RbMgBO$_{3}$ in P2$_{1}$3, hole transport by r2SCAN + SOC (remark: The holes are so heavy that they may hop rather than move in bands, which the calculation assumes) → thermoelectric power at 600 K and a carrier density of 1e+18 cm⁻³ 814 μV K⁻¹, thermoelectric power at 600 K and a carrier density of 1e+19 cm⁻³ 615 μV K⁻¹, thermoelectric power at 600 K and a carrier density of 1e+20 cm⁻³ 416 μV K⁻¹, thermoelectric power at 600 K and a carrier density of 1e+21 cm⁻³ 213 μV K⁻¹
Li2CaHfF8 in I-4, electrons by HSE06 + SOC (remark: The electrons are so heavy that they may hop rather than move in bands, which the calculation assumes) → thermoelectric power at 600 K and a carrier density of 1e+18 cm⁻³ -820 μV K⁻¹, thermoelectric power at 600 K and a carrier density of 1e+19 cm⁻³ -622 μV K⁻¹, thermoelectric power at 600 K and a carrier density of 1e+20 cm⁻³ -423 μV K⁻¹, thermoelectric power at 600 K and a carrier density of 1e+21 cm⁻³ -219 μV K⁻¹